Formula, Symmetry, System, Method, Remark, Quadrupole coupling eQVzz/h of ¹¹B [MHz], Field-gradient asymmetry η, Net spin on the atom (in its Voronoi cell) [electrons], Net s spin on the atom (in its PAW sphere) [electrons], Net p spin on the atom (in its PAW sphere) [electrons]
h-BN, P63/mmc, "Va_B, at the measured lattice, charge 0, spin 1/2, about C2v symmetry, nucleus: B with 3 N at 1.41 to 1.45 Å, 1.41 Å from the atom with the most spin, mean of 2 alike", HSE06, may be spin-contaminated, 3.46, 0.20, 0.005, -0.002, -0.002